Computed values

A surface Ti atom (bonded to 5 N, and to F and W of the adsorbate; 0.1 Å above the adsorbate-free surface's top heavy atom; one of 2 alike) beside the adsorbed product of the step WF5* → WF4* + F* (earlier: WF6 dissociates at its bond to F) on clean TiN(100) surface (θ = 0.86 nm⁻²) was studied in r²SCAN ΔSCF on r²SCAN+rVV10 geometries (remark: its lab check passed, but had no case like this; the product may have lower forms), where its ΔEB(Ti 2p3/2) relative to the substrate line equals 0.04 eV, its initial-state Ti 2p3/2 chemical shift referenced to the substrate signal equals -0.08 eV and its relaxation contribution to the Ti 2p3/2 chemical shift with respect to the substrate peak equals 0.12 eV.
A surface Ti atom (bonded to 5 O, and to O of the adsorbate; 1.5 Å below the adsorbate-free surface's top heavy atom) beside the adsorbed product of the step O-H* + Ti(OEt)4 → O-Ti(OEt)3* + EtOH on (001)-oriented anatase TiO2 after surface hydroxylation (4.7 × 10¹⁴ terminal OH groups/cm²) (θ = 0.78 nm⁻²) was studied in PBEsol ΔSCF on r²SCAN+rVV10 geometries (remark: its lab check passed, but had no case like this; the real surface's full reconstruction is left out; the product may have lower forms; less sure for a transition metal in a compound), where its ΔEB(Ti 2p3/2) relative to the substrate line equals -0.14 eV.